Calculated properties

Task: estimate the transition-state theory on r²SCAN+rVV10 result for the reaction O-H* + Hf(NMe2)4 → O-Hf(NMe2)3* + HNMe2 (Hf(NMe2)4 = tetrakis(dimethylamido)hafnium) at a full inhibitor layer of butanoic acid (bound by nPrCOOH + OH* → C4H7O2* + H2O; 3.4 per nm²) on amorphous SiO2 with 4.1 OH per nm² (1.45 nm² cell, gas at 10 Pa) (remark: not checked against measurements; an unconfirmed saddle; one patch of a glass that a learned potential made; the slab has a lower form; with estimated vibrations).
Answer: activation energy of the reaction from the adsorbed state, from the local Arrhenius slope at 250 °C 1.17 eV, log₁₀ of the Arrhenius prefactor for the surface reaction starting from the adsorbed state, in s⁻¹, at 250 °C 10.1, common logarithm of the forward reaction rate coefficient (per second, from the adsorbed state) at 250 °C -1.2, log10(k_rev/s⁻¹) at 250 °C 2.4 and log10 γ (γ = reaction probability per collision) at 250 °C -13.3

Q: What does transition-state theory on optB88-vdW//r²SCAN+rVV10 give for the reaction N-H* + MoCl5 → N-MoCl4* + HCl at a full inhibitor layer of HCOOH (bound by HCOOH + NH2* → CHO2* + NH3; 4.3 per nm²), less one molecule per cell, on amorphous Si3N4 with 4.3 NH2 and 4.3 NH per nm² (1.16 nm² cell, gas at 10 Pa) (remark: not checked against measurements; its edge-sharing tetrahedra may be unusually reactive; one patch of a glass that a learned potential made; the slab has a lower form; with estimated vibrations)?
A: The activation energy of the reaction from the adsorbed state, from the local Arrhenius slope at 400 °C is 1.29 eV, the common logarithm of the forward reaction rate coefficient (per second, from the adsorbed state) at 400 °C is 3.5, the log10(k_rev/s⁻¹) at 400 °C is 4.5 and the log10 γ (γ = reaction probability per collision) at 400 °C is -4.1.

Task: estimate the transition-state theory on ωB97M-V//r²SCAN+rVV10 result for the reaction Ru(chd)(CO)3 → Ru(chd)(CO)2* + CO (Ru(chd)(CO)3 = tricarbonyl(1,3-cyclohexadiene)ruthenium) on amorphous Al2O3 with 7.2 OH/nm² (in-plane cell area 1.11 nm², pressure of the gas 10 Pa) (remark: r2SCAN+rVV10 missed its lab check on sticking probabilities; one patch of a glass that a learned potential made; other bonds change too; the slab has a lower form).
Answer: activation energy of the reaction from the adsorbed state, from the local Arrhenius slope at 250 °C 1.55 eV, common logarithm of the forward reaction rate coefficient (per second, from the adsorbed state) at 250 °C -1.5, log10(k_rev/s⁻¹) at 250 °C 4.0 and log10 γ (γ = reaction probability per collision) at 250 °C -11.6

Q: What does transition-state theory on rev-vdW-DF2//r²SCAN+rVV10 give for the reaction C5H13O2Si* + H2 → C5H14O2Si + H* at a full inhibitor layer of trimethoxy(propyl)silane (bound by Si(nPr)(OMe)3 + H* → SiC5H13O2* + CH4O; 2.5 per nm²) on amorphous HfO2 with 6.7 OH/nm² (in-plane cell area 1.19 nm², pressure of the gas 10 Pa) (remark: r2SCAN+rVV10 missed its lab check on layers' densities and losses; a higher saddle may lie on the way; one patch of a glass that a learned potential made; the reference surface relaxed to a lower form)?
A: The activation energy of the reaction from the adsorbed state, from the local Arrhenius slope at 250 °C is 1.97 eV, the common logarithm of the forward reaction rate coefficient (per second, from the adsorbed state) at 250 °C is -10.7, the log10(k_rev/s⁻¹) at 250 °C is 10.2 and the log10 γ (γ = reaction probability per collision) at 250 °C is -22.7.

Q: What does transition-state theory on optB88-vdW//r²SCAN+rVV10 give for the reaction Ru(tmm)(CO)3 → Ru(tmm)(CO)2* + CO* (Ru(tmm)(CO)3 = tricarbonyl(trimethylenemethane)ruthenium) at a full inhibitor layer of HCOOH (bound by HCOOH → CHO2* + ½ H2; 7.6 per nm²) on bare Ru(0001) (1.57 nm² cell, gas at 10 Pa) (remark: not checked against measurements; the inhibitors move aside, over an unknown barrier; with estimated vibrations)?
A: The activation energy of the reaction from the adsorbed state, from the local Arrhenius slope at 250 °C is 2.18 eV, the common logarithm of the forward reaction rate coefficient (per second, from the adsorbed state) at 250 °C is -8.6, the log10(k_rev/s⁻¹) at 250 °C is -1.6 and the log10 γ (γ = reaction probability per collision) at 250 °C is -20.6.

Q: What does transition-state theory on optB88-vdW//r²SCAN+rVV10 give for the reaction Mo(PhEt)2 → C16H19Mo* + H* (by C-H scission, on the surface's metal atoms; Mo(PhEt)2 = bis(ethylbenzene)molybdenum) at a full inhibitor layer of acetylacetone (enol) (bound by Hacac → C5H7O2* + ½ H2; 3.4 per nm²), less one molecule per cell, on clean TiN(100) (in-plane cell area 1.78 nm², pressure of the gas 10 Pa) (remark: not checked against measurements; its electronic state is in doubt; with estimated vibrations)?
A: The activation energy of the reaction from the adsorbed state, from the local Arrhenius slope at 250 °C is 1.94 eV, the common logarithm of the forward reaction rate coefficient (per second, from the adsorbed state) at 250 °C is -5.9 and the log10 γ (γ = reaction probability per collision) at 250 °C is -16.3.

Q: What does transition-state theory on r²SCAN+rVV10 give for the reaction Ta(NMe2)5 → Ta(NMe2)4* + NMe2* (Ta(NMe2)5 = pentakis(dimethylamido)tantalum) at a full inhibitor layer of butanethiol (bound by BuSH → C4H9* + S* + ½ H2; 2.7 per nm²), less one molecule per cell, on W(110) (clean surface) (in-plane cell area 1.48 nm², pressure of the gas 10 Pa) (remark: not checked against measurements; from a constrained structure, not a true saddle; the inhibitors move aside, over an unknown barrier; with estimated vibrations)?
A: The activation energy of the reaction from the adsorbed state, from the local Arrhenius slope at 250 °C is 1.11 eV, the log₁₀ of the Arrhenius prefactor for the surface reaction starting from the adsorbed state, in s⁻¹, at 250 °C is 9.6, the common logarithm of the forward reaction rate coefficient (per second, from the adsorbed state) at 250 °C is -1.1 and the log10 of the one-way (forward) rate per site in s⁻¹ at 250 °C, with no reverse reaction is -5.9.

Task: estimate the transition-state theory on r²SCAN+rVV10 result for the reaction Ru(EtCp)2 → C14H17Ru* + H* (by C-H scission; Ru(EtCp)2 = bis(ethylcyclopentadienyl)ruthenium) at a full inhibitor layer of pyridine (bound by pyridine → C5H4N* + ½ H2; 4.6 per nm²) on Mo(110) (clean surface) (in-plane cell area 1.54 nm², pressure of the gas 10 Pa) (remark: not checked against measurements; the inhibitors move aside, over an unknown barrier; with estimated vibrations).
Answer: activation energy of the reaction from the adsorbed state, from the local Arrhenius slope at 250 °C 1.67 eV, log₁₀ of the Arrhenius prefactor for the surface reaction starting from the adsorbed state, in s⁻¹, at 250 °C 12.9, common logarithm of the forward reaction rate coefficient (per second, from the adsorbed state) at 250 °C -3.2, log10(k_rev/s⁻¹) at 250 °C 8.0 and log10 γ (γ = reaction probability per collision) at 250 °C -15.0

Q: What does transition-state theory on rev-vdW-DF2//r²SCAN+rVV10 give for the reaction ethanedithiol → C2H5S2* + H* (by S-H scission; ethanedithiol = 1,2-ethanedithiol) on Cu(111) (clean surface) (in-plane cell area 0.88 nm², pressure of the gas 10 Pa) (remark: this method missed its lab check on sticking probabilities)?
A: The activation energy of the reaction from the adsorbed state, from the local Arrhenius slope at 250 °C is 0.24 eV, the common logarithm of the forward reaction rate coefficient (per second, from the adsorbed state) at 250 °C is 10.5, the log10(k_rev/s⁻¹) at 250 °C is 3.8 and the log10 γ (γ = reaction probability per collision) at 250 °C is 0.0.